{"formula": "amorphous LaAlO3", "case": "reaction Al-O + H2S → Al-SH + H-O of one molecule with one Al-O bond, at one 1.76 Å bond picked as typical, with the attacked Al bonded to 4 O, and the leaving O to 2 Al and 1 La at angles of 120° and 134° to the bond, in the product", "xc": "r²SCAN+rVV10", "remark": "a learned potential made the glass; other bonds change too; the molecule falls apart with no barrier; the attacked bond doesn't fully break", "Bader charge on the attacked Al atom [e]": 2.46, "net Bader charge on the departing O [e]": -1.53, "q_Bader(S of the molecule) [e]": -0.71, "net Bader charge on the transferring H [e]": 0.65}